Computed values

Compound	System	Method	Remark	Bader charge of C (ground state) [e]	Bader charge of C (with the core hole, counting its charge) [e]	Adsorbate's gain of Bader electrons with the core hole (which overstates the charge transfer)
amorphous Al2O3 with 7.2 OH per nm²	C atom (in C2H5; bonded to 2 H and C, and to Al of the surface) of reacted ZnEt2 (split into C2H5Zn (on O) and C2H5 (on Al)), coverage 0.45 per nm²	r²SCAN on r²SCAN+rVV10 geometries	one small patch, and a learned potential made the glass; the surface is metastable, as it has a lower form; other products may be lower	-0.59	-1.28	0.17